Relaxed structures from a DFT study of an N vacancy near the interface of Al2O3 on Al0.25Ga0.75N(0001)

They can include metastable forms and reference structures, such as a clean host or a free molecule. Learned potentials proposed many of the starting structures, and made any amorphous part.

A periodic cell (Al142Ga112H8N149O158, charge -1), relaxed in HSE06:
569
Lattice="11.037 11.47 0 -11.92 11.47 0 -0.3357 -0.4538 23.5157" pbc="T T T"
N -8.43 12.368 0.03
N 3.055 12.359 0.015
N -6.339 14.652 0.042
N 5.14 14.655 0.045
N 2.529 4.016 0.136
N -0.509 4.809 0.143
N -3.63 5.501 0.077
N 0.81 10.079 0.076
N 2.092 15.467 0.123
N -0.961 16.256 0.12
N -4.063 16.96 0.058
N 0.364 21.567 0.071
N 0.367 1.694 0.217
N 4.74 6.282 0.16
N -4.554 8.597 0.196
N 6.936 8.599 0.171
N 3.971 9.356 0.213
N -0.08 13.14 0.217
N -3.191 13.865 0.161
N 8.295 13.88 0.161
N 4.27 17.765 0.213
N 1.757 7.09 0.27
N -1.419 7.848 0.346
N -7.531 9.336 0.262
N -2.356 10.921 0.34
N 9.123 10.929 0.327
N -5.383 11.637 0.33
N 6.108 11.651 0.31
N 1.297 18.552 0.288
N -1.871 19.313 0.325
Al -6.745 12.935 0.739
Al 4.736 12.931 0.731
Ga 1.745 13.644 0.732
Ga -4.567 15.189 0.691
Ga 6.912 15.193 0.697
Ga -0.991 3.018 0.77
Ga 1.24 5.285 0.85
Ga -1.903 6.005 0.828
Ga -4.938 6.767 0.791
Al 3.53 7.589 0.775
Al 5.682 9.848 0.843
Ga -8.911 10.636 0.772
Ga 2.576 10.621 0.758
Ga -0.51 11.323 0.833
Ga -9.732 13.671 0.752
Ga -1.437 14.466 0.762
Ga -7.594 15.945 0.767
Ga 3.88 15.936 0.774
Ga 0.786 16.723 0.811
Ga -2.34 17.467 0.809
Ga -5.366 18.237 0.763
Ga -0.958 22.821 0.816
Ga 0.383 8.339 0.892
Ga -2.804 9.092 0.913
Ga 8.677 9.098 0.897
Al -5.812 9.84 0.872
Al -3.633 12.186 0.894
Al 7.852 12.199 0.885
Al 3.046 19.049 0.856
Ga -0.082 19.827 0.858
N 3.512 7.597 2.621
N -0.958 2.987 2.715
N 4.313 4.501 2.724
N -4.964 6.801 2.744
N 5.695 9.909 2.724
N -8.93 10.687 2.732
N 2.55 10.661 2.715
N -6.753 12.872 2.681
N 4.726 12.862 2.674
N 1.709 13.633 2.706
N -9.768 13.675 2.727
N -1.402 14.426 2.716
N -4.522 15.196 2.69
N 6.95 15.197 2.693
N 3.869 15.961 2.732
N -5.358 18.272 2.711
N 2.953 19.038 2.742
N 1.257 5.366 2.813
N -1.876 6.014 2.772
N 0.435 8.266 2.843
N -2.752 9.084 2.823
N 8.741 9.097 2.811
N -5.823 9.895 2.756
N -0.52 11.341 2.775
N 10.953 11.385 2.757
N -3.679 12.148 2.771
N 7.811 12.164 2.76
N 0.8 16.77 2.763
N -2.293 17.479 2.761
N -0.044 19.783 2.797
Ga 4.792 6.293 3.332
Ga 3.905 9.384 3.325
Al -5.424 11.659 3.347
Al 6.072 11.66 3.337
Al 2.996 12.387 3.34
Ga -6.29 14.677 3.327
Ga 5.191 14.66 3.325
Ga 0.364 1.716 3.369
Ga 2.541 4.026 3.394
Ga -0.525 4.768 3.408
Ga -3.655 5.503 3.369
Al 1.863 7.103 3.429
Ga -1.401 7.796 3.408
Ga -4.527 8.579 3.416
Ga 6.966 8.583 3.394
Ga -7.617 9.377 3.355
Ga 0.823 10.072 3.443
Ga -2.315 10.879 3.408
Ga 9.168 10.897 3.395
Al -8.486 12.426 3.351
Ga -0.076 13.144 3.367
Ga -3.189 13.942 3.359
Ga 8.298 13.956 3.363
Ga 2.104 15.437 3.35
Ga -0.966 16.206 3.384
Ga -4.076 16.973 3.356
Ga 4.304 17.755 3.359
Al 1.238 18.515 3.379
Ga -1.847 19.275 3.382
Ga 0.365 21.595 3.403
N -5.415 11.657 5.248
N 6.085 11.654 5.236
N 0.299 1.728 5.324
N -2.723 2.46 5.32
N 2.459 4.102 5.343
N -0.654 4.662 5.34
N -3.722 5.529 5.319
N -6.71 6.313 5.316
N 4.866 6.3 5.278
N -1.548 7.822 5.337
N 7.009 8.565 5.344
N -7.662 9.402 5.305
N 3.892 9.436 5.266
N -10.66 10.132 5.348
N 9.175 10.84 5.348
N 2.938 12.343 5.256
N -8.542 12.408 5.268
N -0.137 13.144 5.324
N -3.149 13.944 5.318
N -6.301 14.698 5.283
N 5.179 14.67 5.283
N 2.09 15.431 5.302
N -0.988 16.156 5.343
N -4.087 17.01 5.308
N 1.215 18.502 5.278
N -1.879 19.302 5.333
N -4.53 8.566 5.365
N 0.818 9.984 5.383
N -2.323 10.829 5.357
Ga 3.336 7.556 5.648
Ga 4.283 4.549 5.883
Ga -1.928 6.009 5.926
Al -4.977 6.805 5.916
Al 6.549 6.809 5.9
Ga -8.064 7.59 5.918
Al -2.782 9.083 5.943
Al 8.742 9.084 5.926
Ga -5.869 9.878 5.918
Ga 5.644 9.866 5.903
Al 2.541 10.579 5.915
Al -8.943 10.659 5.927
Ga -3.642 12.148 5.928
Ga 7.835 12.143 5.926
Ga -6.761 12.917 5.903
Ga 4.715 12.876 5.894
Ga 1.643 13.639 5.946
Al -1.419 14.402 5.946
Ga -4.521 15.209 5.912
Ga 6.949 15.188 5.921
Ga 3.864 15.968 5.892
Ga -2.306 17.485 5.92
Ga -0.095 19.8 5.937
Ga -0.091 -0.073 5.967
Ga 2.066 2.272 5.953
Al -1.007 2.943 5.958
Ga 1.026 5.467 6.022
Ga 0.303 8.042 6.005
Ga -0.52 11.309 5.968
Ga 0.778 16.715 5.951
N 4.254 4.498 7.829
N -4.967 6.807 7.806
N 6.528 6.808 7.79
N 3.378 7.607 7.752
N -2.753 9.097 7.842
N 8.752 9.097 7.825
N -8.923 10.614 7.828
N 2.551 10.599 7.819
N 4.705 12.906 7.848
N 3.816 15.962 7.835
N -0.066 -0.05 7.926
N 2.044 2.231 7.932
N -1.004 2.894 7.872
N -4.06 3.691 7.878
N -1.892 6.004 7.877
N -8.058 7.625 7.872
N -5.91 9.882 7.867
N 5.577 9.865 7.853
N -0.512 11.411 7.925
N -3.647 12.175 7.889
N 7.829 12.166 7.888
N -6.771 12.921 7.856
N 1.607 13.69 7.925
N -1.429 14.37 7.858
N -4.491 15.172 7.867
N 0.803 16.693 7.929
N -2.305 17.479 7.863
N -0.098 19.786 7.887
N 1.213 5.202 8.014
N 0.308 8.32 7.956
Ga -6.737 6.295 8.417
Ga 4.718 6.322 8.355
Ga -4.54 8.619 8.445
Ga 6.955 8.615 8.426
Al 3.832 9.342 8.413
Ga -6.308 14.718 8.43
Ga 5.169 14.695 8.437
Al 0.318 1.693 8.547
Al -2.748 2.439 8.466
Al 2.556 3.974 8.482
Ga -0.605 4.71 8.529
Ga -3.662 5.517 8.474
Ga 1.661 7.048 8.5
Ga -1.453 7.785 8.526
Al -7.636 9.383 8.469
Ga -10.678 10.097 8.535
Ga 0.796 10.086 8.535
Ga -2.295 10.881 8.502
Ga 9.186 10.884 8.498
Ga 6.043 11.649 8.494
Ga -5.432 11.668 8.501
Ga -8.537 12.401 8.505
Ga 2.943 12.374 8.5
Al -0.121 13.149 8.536
Al -3.182 13.919 8.455
Al 2.12 15.431 8.478
Ga -1.02 16.183 8.501
Ga -4.091 16.995 8.459
Ga 1.229 18.521 8.506
Ga -1.868 19.261 8.5
N -6.724 6.276 10.339
N 4.755 6.285 10.298
N 3.841 9.399 10.333
N -3.15 13.942 10.34
N -2.718 2.462 10.352
N 2.65 3.975 10.401
N -3.689 5.533 10.427
N -4.558 8.699 10.382
N 6.934 8.698 10.363
N -7.637 9.414 10.368
N 9.207 10.881 10.448
N -6.322 14.743 10.371
N 5.149 14.735 10.377
N 2.201 15.445 10.391
N -4.117 17.008 10.41
N -1.865 19.228 10.45
N 0.295 1.681 10.503
N -0.63 4.693 10.501
N 1.686 7.027 10.492
N -1.442 7.753 10.475
N -10.637 10.043 10.503
N 0.842 10.045 10.51
N -2.275 10.883 10.454
N -5.468 11.678 10.465
N 6.006 11.669 10.457
N -8.56 12.362 10.48
N 2.918 12.354 10.475
N -0.147 13.149 10.492
N -1.052 16.167 10.474
N 1.243 18.496 10.482
Ga -4.088 3.71 10.917
Ga 1.221 5.196 10.875
Ga 6.488 6.867 10.935
Ga -4.523 15.188 10.909
Ga 0.784 16.666 10.887
Al -1.036 2.926 11.05
Al 4.377 4.57 10.968
Ga -4.99 6.867 10.965
Ga -7.993 7.598 10.972
Ga 3.484 7.592 10.958
Ga -2.747 9.108 11.007
Ga 8.738 9.105 10.993
Al -5.898 9.912 10.99
Al 5.576 9.898 10.963
Ga -6.805 12.989 11.02
Ga 4.671 12.977 11.02
Al -1.469 14.4 11.036
Al 3.931 16.027 10.986
Ga 2.079 2.232 11.065
Ga 0.329 8.251 11.136
Al -8.935 10.603 11.108
Al 2.548 10.59 11.098
Ga 7.824 12.148 11.056
Ga -3.647 12.161 11.053
Ga 1.636 13.691 11.056
Ga -0.11 19.724 11.14
Ga -1.96 6.005 11.184
Ga -11.988 11.286 11.181
Ga -0.507 11.282 11.181
Ga -2.391 17.479 11.163
H -3.613 12.202 12.594
H 7.854 12.168 12.597
O 1.144 4.983 12.716
O 6.6 7.344 12.708
O -4.886 7.354 12.73
O -6.16 9.914 12.732
O 5.322 9.897 12.709
O -4.585 14.841 12.746
O -7.183 16.232 12.739
O 0.709 16.457 12.72
O -7.606 7.484 12.775
O 3.88 7.474 12.762
O -2.42 8.965 12.832
O -7.179 13.488 12.848
O 4.294 13.49 12.844
O 6.889 14.836 12.753
O 4.288 16.23 12.755
O -2.851 20.425 12.817
O -1.079 2.967 12.878
O -8.897 10.786 12.906
O 2.592 10.785 12.902
O -1.516 14.445 12.865
O 1.877 2.421 12.994
O -2.492 6.112 13.021
O -0.247 10.728 12.994
O 1.435 13.893 12.985
O -2.916 17.581 13.004
O -0.207 19.343 13.046
O -0.688 22.193 12.99
O 0.226 7.874 13.051
Al -3.765 19.112 13.543
Al -3.327 7.65 13.562
Al 5.246 14.85 13.627
Al -6.228 14.856 13.619
Al 0.512 3.554 13.661
Al -6.162 8.303 13.696
Al 5.323 8.286 13.677
Al -3.164 14.32 13.743
Al 0.072 15.022 13.658
Al -2.727 2.853 13.754
Al 3.992 6.035 13.787
Al 0.831 6.368 13.775
Al -7.325 10.746 13.84
Al 4.168 10.727 13.821
Al 3.553 17.514 13.797
Al 0.394 17.84 13.782
Al -0.905 9.193 13.941
Al -1.347 20.658 13.939
Al -8.591 13.63 13.982
Al 2.884 13.627 13.979
Al -10.34 11.147 14.183
Al 1.14 11.15 14.185
O -0.371 5.365 14.603
O 2.409 6.168 14.641
O 8.254 12.75 14.621
O -3.222 12.752 14.624
O -0.808 16.836 14.602
O 1.968 17.638 14.648
O 6.97 8.555 14.743
Al -2.15 5.71 14.802
O -4.514 8.565 14.76
O -6.363 11.868 14.822
O 5.107 11.864 14.807
O -7.765 15.001 14.843
O 3.712 14.989 14.849
Al -2.588 17.178 14.792
O -6.378 6.785 14.918
O 5.107 6.773 14.904
O -7.238 9.313 14.871
O 4.252 9.301 14.858
O -1.892 7.605 14.995
O -8.801 12.147 14.987
O 2.662 12.157 14.994
O -2.894 15.427 15.045
O -2.326 19.075 14.987
O 0.45 0.796 15.065
O -2.457 3.959 15.056
O 0.754 9.651 15.126
O -1.993 10.195 15.119
O 9.484 10.195 15.109
O 0.005 12.271 15.062
O -5.225 14.382 15.082
O 6.254 14.379 15.085
O 0.312 21.116 15.124
Al -1.745 11.916 15.257
Al 9.733 11.916 15.254
O 0.84 3.351 15.396
Al 6.608 12.549 15.427
Al -4.865 12.556 15.436
O 0.399 14.822 15.393
O -3.96 5.853 15.545
O -4.396 17.32 15.532
Al -3.463 9.541 15.84
Al 8.015 9.535 15.826
Al -4.969 7.242 16.01
Al 6.511 7.236 15.998
Al -3.976 4.137 16.187
Al -4.412 15.607 16.181
Al -0.118 4.741 16.326
Al 4.077 12.219 16.348
Al -0.558 16.21 16.325
Al 2.361 6.344 16.412
O -4.196 11.01 16.408
O 7.279 11.003 16.395
Al -7.391 12.221 16.356
Al 1.92 17.814 16.42
Al 4.033 9.023 16.547
Al 0.554 1.93 16.555
Al -7.447 9.029 16.56
Al 0.112 13.398 16.554
Al -7.555 15.329 16.587
Al 3.918 15.324 16.59
O -8.961 8.097 16.733
O 2.517 8.097 16.725
O -1.163 1.284 16.775
O -1.729 5.695 16.823
Al 0.992 9.109 16.772
O -1.605 12.753 16.778
O -2.171 17.162 16.816
Al 0.551 20.578 16.772
O 0.752 6.129 16.876
Al -1.835 7.475 16.913
O 0.308 17.6 16.88
Al -2.275 18.943 16.909
O -3.492 8.177 16.985
O -5.755 12.803 17.038
O 5.718 12.795 17.027
O -3.933 19.644 16.974
O -8.094 13.733 17.131
O 3.386 13.73 17.141
O -6.167 7.949 17.228
O 5.31 7.939 17.216
O -5.98 15.881 17.24
O 5.494 15.878 17.239
O 3.282 5.116 17.285
O -0.667 8.774 17.304
O -7.519 10.661 17.304
O 3.956 10.655 17.29
O 2.838 16.583 17.288
O -1.11 20.246 17.301
O -0.205 3.409 17.55
O -0.641 14.879 17.55
O -2.983 3.705 17.671
O -3.418 15.169 17.662
Al -1.86 2.386 17.948
Al 6.734 11.749 17.918
Al -4.745 11.752 17.932
O -10.404 12.793 17.992
O 1.065 12.795 17.995
Al -2.3 13.851 17.953
O -9.912 9.803 18.363
O 1.569 9.803 18.36
Al -2.392 5.247 18.561
O 8.054 12.571 18.64
Al -2.831 16.711 18.554
O -3.423 12.571 18.652
Al -8.656 13.705 18.808
Al 2.839 13.71 18.822
O -1.752 7.122 18.866
Al 5.07 7.584 18.942
O -2.189 18.583 18.859
Al -6.41 7.589 18.952
Al -1.196 9.206 18.981
Al -1.632 20.683 18.976
O -5.572 10.707 19.094
O 5.909 10.703 19.076
Al -10.392 11.387 19.102
Al 1.083 11.387 19.099
Al -6.026 16.009 19.066
Al 5.454 16.019 19.06
O 2.102 3.592 19.202
Al 2.924 5.219 19.238
O -2.791 10.017 19.224
O 8.692 10.02 19.212
Al -7.392 10.574 19.221
Al 4.087 10.573 19.204
O -0.629 10.921 19.189
O 1.672 15.063 19.214
Al 2.491 16.692 19.247
O -1.069 22.397 19.188
Al 0.274 3.374 19.338
O 4.651 5.92 19.31
O -7.736 8.736 19.269
O 3.745 8.733 19.261
Al -0.158 14.832 19.332
O 4.212 17.394 19.304
O 1.688 6.565 19.358
O 1.25 18.035 19.363
O -0.922 2.067 19.481
O -0.828 4.852 19.486
Al 1.944 8.368 19.524
O -8.524 11.998 19.471
O 2.955 11.998 19.461
O -1.358 13.531 19.481
O -7.136 14.655 19.531
O 4.353 14.668 19.539
O -1.269 16.312 19.49
Al 1.503 19.838 19.531
O -3.943 5.121 19.583
Al -2.069 11.86 19.571
Al 9.408 11.865 19.565
O -4.379 16.585 19.571
Al -0.183 6.575 19.695
Al -4.366 9.608 19.738
Al 7.115 9.604 19.717
Al -0.623 18.04 19.691
O -4.988 8.02 19.82
O 6.501 8.014 19.797
O 0.12 8.427 19.96
O -0.321 19.896 19.956
O -10.335 11.125 21.024
O 1.147 11.123 21.022
O 0.548 3.538 21.222
O 3.047 5.032 21.164
O -7.501 10.535 21.198
O 3.991 10.544 21.169
O -5.205 13.465 21.228
O 6.284 13.492 21.23
O 0.111 14.998 21.216
O 2.608 16.508 21.178
O 2.056 8.595 21.337
O -2.627 11.995 21.297
O 8.848 12 21.291
O -9.432 8.59 21.35
O -8.521 13.675 21.438
O 2.967 13.672 21.425
Al -6.695 14.317 21.425
Al 4.789 14.332 21.432
O -6.115 16.138 21.394
O 5.353 16.159 21.43
O -2.531 3.777 21.492
Al -3.884 5.05 21.527
O -0.664 6.286 21.462
O -4.24 9.677 21.507
O 7.24 9.675 21.486
O -2.979 15.227 21.475
Al -4.32 16.508 21.512
O -1.107 17.749 21.455
O -3.456 6.849 21.619
O -6.659 7.562 21.608
O 4.83 7.56 21.578
O -1.451 9.196 21.633
Al 0.481 9.516 21.64
Al 2.743 11.846 21.551
Al -8.744 11.85 21.564
O -3.898 18.309 21.599
O -1.895 20.666 21.626
Al 0.034 20.992 21.638
Al -0.876 4.471 21.748
Al 6.631 7.992 21.748
Al -1.324 15.927 21.72
Al 2.238 3.562 21.769
Al 4.482 5.807 21.814
Al -4.853 7.994 21.77
Al -3.59 13.503 21.782
Al 7.899 13.518 21.784
Al 1.802 15.024 21.756
Al -7.812 8.927 21.912
Al 3.683 8.935 21.873
Al 4.026 17.286 21.863
Al -1.842 7.46 22.036
Al -2.726 10.393 22.037
Al 8.748 10.396 22.025
Al -2.289 18.925 22.015
H 0.032 1.222 22.713
H -0.426 12.655 22.714
H 1.347 6.645 22.77
H -5.689 11.166 22.822
H 5.8 11.188 22.802
H 0.931 18.121 22.785
